an N dangling bond (backed by three Ga) with S in place of the N near the interface of SiO2 on the polar faces of Al0.25Ga0.75N, 1.1 Å into the Al0.25Ga0.75N from interface 2, the N face, (000-1), of Al0.25Ga0.75N against SiO2 by DFT-HSE06 (remark: one site in one model; this method missed its lab check) -> isotropic O-17 hyperfine coupling of the atom with the most spin (charge state +1) -49.0 MHz
substitutional Al on an Hf site near the amorphous HfO$_{2}$/amorphous InGaZn$_{4}$O$_{7}$ interface, 1.0 Å into the amorphous HfO2 from interface 1, at a site bonded to 5 O by DFT-HSE06 (remark: one site in one model; this method missed its lab check) -> isotropic O-17 hyperfine coupling of the atom with the most spin (charge state 0) -40.4 MHz
S substituted for the threefold-coordinated N of a dangling bond backed by three Ga, near the interface of SiO$_{2}$ with the polar faces of GaN, 1.1 Å into the GaN from interface 2, the N face, (000-1), of GaN against SiO2 by DFT-HSE06 (remark: one site in one model; this method missed its lab check) -> isotropic O-17 hyperfine coupling of the atom with the most spin (charge state +1) -71.9 MHz
interstitial O near the interface of amorphous HfO2 on amorphous In2O3, 2.4 Å into the amorphous HfO2 from interface 1, bonded to 1 Hf + 2 O at charge +2, bonded to 2 Hf + 2 In at charge -2 by DFT-HSE06 (remark: one site in one model; the defect moves or rebonds away from this site; this method missed its lab check) -> isotropic O-17 hyperfine coupling of the atom with the most spin (charge state +1) -80.1 MHz
O vacancy with 2 added F atoms near the amorphous HfO$_{2}$/amorphous SiO$_{2}$ interface, 2.7 Å into the amorphous HfO2 from interface 1 by DFT-HSE06 (remark: one site in one model; this method missed its lab check) -> isotropic O-17 hyperfine coupling of the atom with the most spin (charge state +1) -57.9 MHz
interstitial oxygen near the interface between amorphous HfO$_{2}$ and the underlying amorphous In$_{3}$GaZn$_{2}$O$_{8}$, 5.4 Å into the amorphous In3GaZn2O8 from interface 2, bonded to 2 O at charge +2, bonded to 2 In + 1 Zn at charge -2 by DFT-HSE06 (remark: one site in one model; the defect moves or rebonds away from this site; its depth differs with its charge; this method missed its lab check) -> isotropic O-17 hyperfine coupling of the atom with the most spin (charge state -1) -27.2 MHz
interstitial O near the interface of amorphous Al2O3 on amorphous In3GaZn2O8, 2.8 Å into the amorphous In3GaZn2O8 from interface 1, bonded to 1 In + 1 O + 1 Zn at charge +2, bonded to 1 Al + 2 In + 1 Zn at charge -2 by DFT-HSE06 (remark: one site in one model; this method missed its lab check) -> isotropic O-17 hyperfine coupling of the atom with the most spin (charge state +1) -48.6 MHz